Computed values

At the binary-encounter-Bethe (BEB) theory on G0W0 levels//ωB97X-D3(BJ) level, gaseous SiH2(OEt) (name: ethoxodihydridosilicon) (remark: not checked against measurements) shows a total electron-impact ionization cross section Q_ion(70 eV) of 11.6 Å², a total electron-impact ionization cross section Q_ion(100 eV) of 11.2 Å², a total electron-impact ionization cross section Q_ion(200 eV) of 8.84 Å², a total electron-impact ionization cross section Q_ion(500 eV) of 5.16 Å² and a total electron-impact ionization cross section Q_ion(1000 eV) of 3.12 Å².